Simulation summary

amorphous HfO2 with 6.7 OH per nm², N atom (in C4H12HfN2; bonded to 2 C and Hf, and to Hf of the surface) of the adsorbed product of the step O-H* + O-Hf(NMe2)3* → (O)2Hf(NMe2)2* + HNMe2 (earlier: Hf(NMe2)4 binds at O-H and loses NMe2 as HNMe2), coverage 0.84 per nm² by HSE06 ΔSCF on r2SCAN+rVV10 geometries (remark: its lab check passed, but had no case like this; one small patch, and a learned potential made the glass; the product may have lower forms) => N 1s core ionization energy (relative to the vacuum level of the surface with no adsorbate, calibrated using one experimental peak) 402.34 eV